r2SCAN, harmonic gives hexagonal Zr$_{5}$Pt$_{3}$ intermetallic (P6$_{3}$/mcm, No. 193) a lowest optical phonon at Γ (negative if imaginary) by r2SCAN of 13 cm⁻¹, a highest phonon at Γ without the LO shift by r2SCAN of 264 cm⁻¹, a lowest phonon among the waves that double the cell (negative if imaginary) by r2SCAN of 25 cm⁻¹, a most imaginary phonon (negative, or 0 if there is none) by r2SCAN of 0 cm⁻¹, a top of the phonon spectrum by r2SCAN of 264 cm⁻¹ and a mean phonon frequency by r2SCAN of 118 cm⁻¹.
r2SCAN, harmonic predicts that Co2FeGa (Fm-3m) has a lowest optical phonon at Γ (negative if imaginary) by r2SCAN of 224 cm⁻¹, a highest phonon at Γ without the LO shift by r2SCAN of 267 cm⁻¹, a lowest phonon among the waves that double the cell (negative if imaginary) by r2SCAN of 132 cm⁻¹, a most imaginary phonon (negative, or 0 if there is none) by r2SCAN of 0 cm⁻¹, a top of the phonon spectrum by r2SCAN of 301 cm⁻¹ and a mean phonon frequency by r2SCAN of 218 cm⁻¹.